{"formula": "HfVSi", "sg": "Pnma", "xc": "DFT (r2SCAN)", "E_f [eV per atom]": -0.76}
{"formula": "Ta₁₀Nb₃", "sg": "P1̄", "xc": "DFT (r2SCAN)", "E_f [eV per atom]": 0.00}
{"formula": "MnPd₄Ag", "sg": "C2/m", "xc": "DFT (r2SCAN)", "E_f [eV per atom]": -0.23}
{"formula": "C₁₀H₈I₄N₂Pd", "sg": "P2₁/c", "xc": "r²SCAN+rVV10", "E_f [eV per atom]": 0.02}
{"formula": "Li₅BSe₄", "sg": "Pmmn", "xc": "DFT (r2SCAN)", "E_f [eV per atom]": -1.07}
{"formula": "Sc₂PdZn₆", "sg": "C2/m", "xc": "DFT (r2SCAN)", "E_f [eV per atom]": -0.38}
{"formula": "C₁₂H₃₂O₂₂Yb₂", "sg": "P1̄", "xc": "r²SCAN+rVV10", "E_f [eV per atom]": -1.07}
{"formula": "K3LiAuO4", "sg": "C2/c", "xc": "DFT (r2SCAN)", "E_f [eV per atom]": -1.24}
{"formula": "Ti₃As", "sg": "P4₂/n", "xc": "DFT (r2SCAN)", "E_f [eV per atom]": -0.74}
{"formula": "V₅Mn₃", "sg": "P4/mmm", "xc": "DFT (r2SCAN)", "E_f [eV per atom]": -0.15}
{"formula": "K3PbCe2S6", "sg": "C2/m", "xc": "r²SCAN+rVV10", "E_f [eV per atom]": -1.78}
{"formula": "TiGeTe₄", "sg": "Cmc2₁", "xc": "r²SCAN+rVV10", "E_f [eV per atom]": -0.44}
{"formula": "RhAu₃Zn₇", "sg": "Cmcm", "xc": "DFT (r2SCAN)", "E_f [eV per atom]": -0.21}
{"formula": "Ni₇SnSb₂", "sg": "I4/mmm", "xc": "DFT (r2SCAN)", "E_f [eV per atom]": -0.07}
{"formula": "NbWCo", "sg": "Fddd", "xc": "DFT (r2SCAN)", "E_f [eV per atom]": 0.02}
{"formula": "Ca5Mg2Al", "sg": "Pbam", "xc": "DFT (r2SCAN)", "E_f [eV per atom]": -0.08}